DFT results

silver copper gallium sulfide (AgCu2GaS4) (I-42m), P_S defect, 1 in 16; r2SCAN+D3(BJ)-ATM; mean density of states in a window of roughly ±0.4 eV centred on E_F: 0.581 states/eV per atom
hafnium zirconium titanium nitride (Hf3Zr2Ti2N7) (C2/m); DFT (PBEsol); mean density of states in a window of roughly ±0.4 eV centred on E_F: 0.381 states/eV per atom; G_VRH: 170.5 GPa; Young's modulus (Voigt–Reuss–Hill average): 424.3 GPa; isotropic Poisson ratio (VRH): 0.244
TaTiNbMo5 (Fmm2); MS0; mean density of states in a window of roughly ±0.4 eV centred on E_F: 0.734 states/eV per atom
Ag2MgTeSe4 (Imma), Cu_Mg defect, 1 in 4; HSE06 hybrid DFT; mean density of states in a window of roughly ±0.4 eV centred on E_F: 0.182 states/eV per atom
intermetallic Mg2Rh3In (Cmmm), neutral V_In defect, 54-atom cell; HSE06 hybrid DFT; mean density of states in a window of roughly ±0.4 eV centred on E_F: 0.370 states/eV per atom
potassium strontium niobium oxide (KSrNb2O6) (Cmmm), S_O defect (site 2 of 2), 1 in 18; HSEsol; mean density of states in a window of roughly ±0.4 eV centred on E_F: 0.150 states/eV per atom
lanthanum nickel boride (LaNi4B) (P-31m); HSE06 hybrid DFT; mean density of states in a window of roughly ±0.4 eV centred on E_F: 0.331 states/eV per atom
intermetallic La2IrRhAu (Pm); LDA (VWN); mean density of states in a window of roughly ±0.4 eV centred on E_F: 0.639 states/eV per atom
hafnium silicide (Hf3Si) (I4/mmm); revTPSS; mean density of states in a window of roughly ±0.4 eV centred on E_F: 0.844 states/eV per atom
yttrium lutetium copper carbide (Y3LuCu4C4) (I-42m); optPBE-vdW; mean density of states in a window of roughly ±0.4 eV centred on E_F: 0.346 states/eV per atom
intermetallic Lu2Au2In (P4/mbm), Zn_Au defect, 1 in 12; r2SCAN meta-GGA; mean density of states in a window of roughly ±0.4 eV centred on E_F: 0.502 states/eV per atom
Pt2CuAl (P4/mmm), Cd substituting for Cu, 1 in 8; r2SCAN meta-GGA; mean density of states in a window of roughly ±0.4 eV centred on E_F: 0.200 states/eV per atom
intermetallic IrPt (P4/nmm); MS-PBEl; mean density of states in a window of roughly ±0.4 eV centred on E_F: 1.121 states/eV per atom
intermetallic Sr2Pt4GaAl3 (C222), Ba_Sr defect, 1 in 6; vdW-DF-C09; mean density of states in a window of roughly ±0.4 eV centred on E_F: 0.490 states/eV per atom
AlTi2C MAX phase (P63/mmc), Sn_Al defect, 25% Sn; DFT (PBEsol); mean density of states in a window of roughly ±0.4 eV centred on E_F: 0.391 states/eV per atom
nickel aluminum oxide (NiAl2O4) (I41/amd), Au_Al defect, 1 in 8; r2SCAN-L; mean density of states in a window of roughly ±0.4 eV centred on E_F: 0.204 states/eV per atom; spin polarisation near the Fermi level: -64.48 %; total magnetization of the cell: 8.002 μB; maximum local spin moment: 1.670 μB
L21 Co2CrGe, neutral V_Ge defect, 32-atom cell; r2SCAN meta-GGA; mean density of states in a window of roughly ±0.4 eV centred on E_F: 0.622 states/eV per atom; spin polarisation near the Fermi level: 72.47 %; total magnetization of the cell: 28.11 μB; maximum local spin moment: 2.208 μB
intermetallic CaMg2Au2 (I4/mmm), Li_Mg defect, 1 in 10; r2SCAN meta-GGA; mean density of states in a window of roughly ±0.4 eV centred on E_F: 0.404 states/eV per atom
MnPt8 (I4/mmm), neutral C interstitial, 27-atom cell; DFT (PBEsol); mean density of states in a window of roughly ±0.4 eV centred on E_F: 1.047 states/eV per atom; spin polarisation near the Fermi level: 17.86 %; total magnetization of the cell: 12.77 μB; maximum local spin moment: 3.620 μB
intermetallic Pd3Au (I4/mmm), neutral V_Pd defect (site 1 of 2), 32-atom cell; HSE06 hybrid DFT; mean density of states in a window of roughly ±0.4 eV centred on E_F: 0.909 states/eV per atom
intermetallic RuSn2 (I4/mcm), Bi_Ru defect, 25% Bi; rMS-RPBEl; mean density of states in a window of roughly ±0.4 eV centred on E_F: 0.456 states/eV per atom
intermetallic PtNiCu2 (I4/mmm), Fe_Ni defect, 1 in 8; r2SCAN+rVV10 (remark: doubtful); mean density of states in a window of roughly ±0.4 eV centred on E_F: 0.970 states/eV per atom; spin polarisation near the Fermi level: -20.08 %; total magnetization of the cell: 5.381 μB; maximum local spin moment: 3.409 μB
iron oxide (Fe2O3) (R-3c), Al_Fe defect, 1 in 16; r2SCAN+rVV10; mean density of states in a window of roughly ±0.4 eV centred on E_F: 0.156 states/eV per atom; spin polarisation near the Fermi level: -26.89 %; total magnetization of the cell: 74.99 μB; maximum local spin moment: 4.072 μB
niobium tin sulfide (Nb6SnS8) (P-3), Cl_S defect (4-fold site), 1 in 24; N12; mean density of states in a window of roughly ±0.4 eV centred on E_F: 0.334 states/eV per atom